First-principles data

Task: estimate the r²SCAN+rVV10 result for the reaction 1/2 O2(g) → O(surface) on clean Al(110) surface after uptake of 26.7 O atoms/nm² (lateral cell area of 0.90 nm²) (remark: this method missed its lab check; a rebuilt layer, which a real surface needn't reach).
Answer: mean reaction energy (from zero up to this coverage) -5.17 eV and mean reaction energy (from 17.8 per nm² up to this coverage) -5.45 eV

Q: What does r²SCAN with HSE06 band edges give for a Pb-for-Zr substitution (PbZr) in hafnium zirconium oxide (HfZrO₄) [Cmmm] (optimal growth conditions for doping, Pb at -1.39 eV and Zr at -9.04 eV on a chemical-potential scale where the pure elements are 0) (remark: the host itself is unstable; the chemical potentials are unsure; not checked against measurements)?
A: The formation energy with Fermi level at valence band top (charge 0) is 0.79 eV, the formation energy with Fermi level at valence band top (charge -1) is 3.88 eV, the formation energy with Fermi level at valence band top (charge -2) is 6.59 eV and the formation energy with Fermi level in mid gap is 0.79 eV.

Task: estimate the HSE06 ΔSCF on r²SCAN+rVV10 geometries result for an I atom (in H2ISi; bonded to Si; accepting an H bond from O) of the adsorbed product of the step O-H* + SiH2I2 → O-SiH2I* + HI on OH-terminated amorphous SiO₂ (4.1 OH nm⁻²) (areal coverage of 0.69 per square nanometer) (remark: not checked against measurements; one small patch, and a learned potential made the glass; the surface is metastable, as it has a lower form; the product may have lower forms).
Answer: core-level I 3d5/2 binding-energy shift (relative to I bonded to Si in gaseous SiH2I2) -0.30 eV

Task: estimate the rev-vdW-DF2//r²SCAN+rVV10 result for the reaction P (adatom) + Si (top layer) → P (top layer) + Si (adatom) (an adatom's exchange into the top layer) on clean Si(001)-(2×1) under +1.5% biaxial strain (2.44 nm² slab cell) (remark: not checked against measurements; a bare dimer is flat rather than buckled in some state; on this stretched face a flat dimer may be lower).
Answer: reaction energy 0.56 eV and reaction energy (to the product, at the best site found) 0.07 eV

Q: What does r²SCAN give for Si on P's site in zinc-blende BP [F-43m]?
A: The Bader charge of the Si atom (defect charge 0) is 2.20 e and the Bader charge of the Si atom (defect charge -1) is 2.26 e.

Task: estimate the r²SCAN+rVV10 result for initially bare Ag(111), after adsorbing 10.4 Cl per nm² (0.86 nm² cell) (remark: a rebuilt layer, which a real surface needn't reach; from a provisional projection).
Answer: mean ICOHP of the intact back bonds to Ag before the modification (surface Ag bonded to 2 Cl of the added atoms) -0.62 eV and mean ICOHP of the intact back bonds to Ag after the modification (surface Ag bonded to 2 Cl of the added atoms) -0.57 eV

Q: What does r²SCAN on rescaled PBEsol geometries give for a freestanding 0.74-nm-thick (112̄0)-oriented thin film of Co [P6₃/mmc] (6 monolayers) (remark: this method missed its lab check on elements' work functions)?
A: The work function is 4.45 eV.

Q: What does ωB97M-V//ωB97X-D3(BJ) give for the gas-phase dissociative electron attachment e⁻ + Si(OMe)3(OiPr) → Si(OMe)2(OiPr) + OCH3⁻ (remark: not checked against measurements)?
A: The thermochemical threshold energy at 0 K is 3.90 eV.

Q: What does ωB97X-D3(BJ) give for the transition state of the gas-phase protolysis Al(CH3)2Cl + HCl → Al(CH3)Cl2 + CH4 (singlet path)?
A: The magnitude of the imaginary frequency is 727 cm-1 and the total Hirshfeld charge on the first reactant's atoms is -0.07 e.

Q: What does r²SCAN with a full core hole give for an O atom (neighbours Ga at 1.96 Å (which has 5 O), Ga at 2.10 Å (5 O), In at 2.22 Å (6 O)) in a-InGaZnO (In:Ga:Zn = 4:2:3) (defect-free quenched configuration #1, spectral broadening 1 eV, measured ZnO peak used as the energy calibration standard) (remark: not checked against measurements; a learned potential made the glass)?
A: The peak cross-section of the O K-edge absorption (1st of 2 peaks) is 1.29 Mb and the peak cross-section of the O K-edge absorption (2nd of 2 peaks) is 0.87 Mb.

Task: estimate the RPBE-D3//r²SCAN+rVV10 result for atomic H/GaP(110), clean surface (surface concentration 0.80E14 cm-2) (remark: the same calculation in r2SCAN+rVV10 missed its lab check; the gap nearly closes, so it's sensitive to the cell and method).
Answer: adsorption energy (negative if bound) -1.66 eV and adsorption energy (against half a free H2 molecule) 0.62 eV

Q: What does r²SCAN on HSE06 geometries give for Mn on Si's site in beta-Si3N4 [P63/m] (charge 0, spin 3/2, about Cs symmetry, nucleus: Mn with 4 N at 1.80 to 1.85 Å, part of the defect and with the most spin)?
A: The net spin on the atom (in its Voronoi cell) is 2.658 electrons.

Q: What does ωB97X-D3(BJ) give for gaseous SnMe3(Me-amd)⁺ (doublet, cation of: (N,N'-dimethylacetamidinato)trimethyltin)?
A: The zero-point energy is 6.529 eV.

Q: What does r²SCAN+rVV10 give for the ligand transfer Cl* + Al(CH3)3 → CH3* + AlCl(CH3)2, which hands CH3 to a top Ni atom (originally bonded to 5 Cl) on (101̄4) surface of NiCl₂ (lateral cell area of 1.44 nm²) (remark: not checked against measurements; its electronic state is in doubt; the product has a lower form)?
A: The reaction energy (from the separated reactants to the separated products) is 1.05 eV.

Q: What does PBEsol give for Mn on W's site at the 1/2⟨111⟩ edge dislocation in W [Im-3m] (Burgers vector 1/2⟨111⟩, line along ⟨112⟩, glide plane (110), one defect per 7.7 Å of line)?
A: The distance from Mn to its nearest atom (at the core) is 2.39 Å, the Löwdin charge of Mn (at the core) is 0.31 e, the distance of its best site from the core's centre is 1.0 Å and the excess Voronoi volume of its best site in the clean core is -2.8 %.

Q: What does optB88-vdW//rev-vdW-DF2 give for adsorbed O₂ on Pt(111) (remark: the same calculation in rev-vdW-DF2 missed its lab check on binding energies)?
A: The harmonic free energy of adsorption at 10 Pa (200 °C) is 0.39 eV, the harmonic free energy of adsorption at 10 Pa (300 °C) is 0.64 eV and the harmonic free energy of adsorption at 10 Pa (400 °C) is 0.89 eV.

Q: What does r²SCAN give for a Ga atom (neighbours O at 1.82, 1.88 and 1.89 Å; H at 1.63 Å; nearest metal Zn at 3.16 Å; 1.63 Å from the defect) at an O vacancy holding one H (charge +1; as H on metal; the missing O was bonded to 2 Ga and 1 Zn; nearest metals Ga at 1.7 Å, Zn at 1.8 Å, Ga at 2.8 Å, Zn at 3.4 Å and Ga at 3.7 Å) in amorphous InGaZnO₄ with a low mass density of 5.24 g cm⁻³ (remark: not checked against measurements; a learned potential made the glass; the structure isn't a minimum in HSE06; includes a lasting rearrangement of the glass; without the cell's charged background, about 0.2 eV higher per unit of positive charge; with the core hole its sign may differ)?
A: The initial-state Ga 1s binding-energy shift (relative to its element's mean in the defect-free film) is 0.38 eV and the initial-state Ga 1s binding-energy shift (relative to the same atom without the defect) is 0.52 eV.

Task: estimate the r²SCAN result for H interstitial in amorphous In-Ga-Zn-O (In:Ga:Zn = 1:1:4) (mean over O sites coordinated by 3 In and 1 Zn) (remark: a learned potential made the glass; not checked against measurements).
Answer: energy relative to the average O site (charge +1) 0.10 eV

Task: estimate the B2GP-PLYP-D3(BJ)//ωB97X-D3(BJ) result for the gas-phase dissociative electron attachment e⁻ + MoCl2Br3 → MoCl2Br2 + Br⁻ (remark: not checked against measurements).
Answer: thermochemical threshold energy at 0 K -1.72 eV

Q: What does r²SCAN+rVV10 give for the reaction HfCl4 → HfCl3* + Cl* at a full inhibitor layer of ethanol (bound by EtOH + OH* → C2H5O* + H2O; 5.9 per nm²), less one molecule per cell, on amorphous HfO₂ surface with an OH density of 6.7 nm⁻² (lateral cell area: 1.19 nm²) (remark: not checked against measurements; one patch of a glass that a learned potential made)?
A: The reaction energy (from the separated reactants to the adsorbed products) is -1.00 eV.

Task: estimate the PBEsol result for an O-for-Se substitution (OSe) in 2H-WSe₂ (2H polytype, at the measured lattice, charge 0, C3v symmetry, local vibrational mode: the 3rd highest of 3, mostly of atoms other than the defect's O, in a phonon gap) (remark: its lab check passed, but had no case like this).
Answer: harmonic wavenumber 153 cm-1

Task: estimate the harmonic transition-state theory on r²SCAN+rVV10//rev-vdW-DF2 result for the reaction CH3CH* → CH2CH* + H* on Ir(211) (remark: the same calculation in rev-vdW-DF2 missed its lab check on barriers).
Answer: log10 of the forward rate constant in s⁻¹ (200 °C) 11.7, log10 of the forward rate constant in s⁻¹ (300 °C) 11.8, log10 of the forward rate constant in s⁻¹ (400 °C) 11.9 and log10 of the backward rate constant in s⁻¹ (300 °C, per site at unit coverages) 5.4

Task: estimate the r²SCAN result for gallium oxide (Ga₂O₃) [C2/m] (isostructural with β-Ga2O3, cell edges b < c < a, β = 104°, stretched by the same strain in all directions within (010), free to relax perpendicular to that plane).
Answer: distance between the Ga-O neighbours that the load stretches most (at 0% biaxial strain) 2.016 Å, distance between the Ga-O neighbours that the load stretches most (at 0.8% biaxial strain) 2.032 Å, distance between the Ga-O neighbours that the load stretches most (at 2% biaxial strain) 2.057 Å, distance between the Ga-O neighbours that the load stretches most (at 4% biaxial strain) 2.108 Å and distance between the Ga-O neighbours that the load stretches most (at 6% biaxial strain) 2.171 Å

Q: What does transition-state theory with Eckart tunneling on PBE0-D3(BJ)//ωB97X-D3(BJ) give for the gas-phase oxidative addition PtCl2(CO) + HI → PtHCl2I(CO) (remark: the same calculation in ωB97M-V missed its lab check on rates; overstated, as the saddle lies below the reactants; may be far slower at low pressure)?
A: The log10 of the rate constant in cm³ molecule⁻¹ s⁻¹ (100 °C, high-pressure limit) is -9.7, the log10 of the rate constant in cm³ molecule⁻¹ s⁻¹ (200 °C, high-pressure limit) is -9.9, the log10 of the rate constant in cm³ molecule⁻¹ s⁻¹ (300 °C, high-pressure limit) is -10.3 and the log10 of the rate constant in cm³ molecule⁻¹ s⁻¹ (400 °C, high-pressure limit) is -10.6.